Simulation summary

NbTe4 in P4/mcc, tetragonal, (100) facet, 13.0 Å film; BEEF-vdW; specific surface energy: 0.19 J/m²
CaCoGe2Pd in I-4m2, tetragonal, (100) facet, 8.1 Å film; DFT-PBEsol; specific surface energy: 1.30 J/m²
Co4Pt5Ni in P4/mmm, (110) surface, 5.7 Å film; EAM (force field); specific surface energy: 2.53 J/m²
Fe2Mo in P63/mmc, (10-10) surface, 12.0 Å film; vdW-DF2 (remark: doubtful: it includes the strain energy of another functional's geometry); specific surface energy: 2.39 J/m²
Al4AsInP4 in R3m, rhombohedral, (11-20) facet, 4.0 Å film; PBEsol+D3(BJ) (remark: doubtful: it includes the strain energy of another functional's geometry); specific surface energy: 0.98 J/m²
Cu4Pd5W in P4/mmm, tetragonal, (110) facet, 7.9 Å film; hybrid DFT (HSE06) (remark: doubtful: it includes the strain energy of another functional's geometry); specific surface energy: 1.66 J/m²
Cs2NiRh2S4 in Fmmm, orthorhombic, (110) facet, 7.6 Å film; DFT (r2SCAN); specific surface energy: 0.86 J/m²
La2Zr2O5Te2 in I4/mmm, (101) surface, 12.2 Å film; DFT-PBEsol; specific surface energy: 0.75 J/m²
CoFe2Ni2 in R-3m, rhombohedral, (10-11) facet, 8.6 Å film; PET-OMat-S (machine-learned potential); specific surface energy: 2.40 J/m²
PoTi in P6_3/mmc, hexagonal, (11-20) facet, 7.4 Å film; DFT (LDA); specific surface energy: 0.82 J/m²
Ca3Co4Ga2 in C2/m, (010) surface, 6.1 Å film; hybrid DFT (HSE06) (remark: doubtful: it includes the strain energy of another functional's geometry); specific surface energy: 0.98 J/m²
Mo3W5 in R32, rhombohedral, (10-10) facet, 4.1 Å film; DFT-PBEsol; specific surface energy: 3.53 J/m²
AuIn2Pd in Fm-3m, cubic, (110) facet, 11.7 Å film; rev-vdW-DF2 (remark: doubtful: it includes the strain energy of another functional's geometry); specific surface energy: 0.64 J/m²
Co2FeRh in I-4m2, tetragonal, (100) facet, 5.4 Å film; DFT (r2SCAN); specific surface energy: 2.33 J/m²
GeLaNi in P6_3/mmc, hexagonal, (11-20) facet, 8.2 Å film; DFT (LDA) (remark: doubtful: it includes the strain energy of another functional's geometry); specific surface energy: 1.50 J/m²
CdSe in P4_2/mnm, tetragonal, (001) facet, 6.5 Å film; DFT-PBEsol; specific surface energy: 0.37 J/m²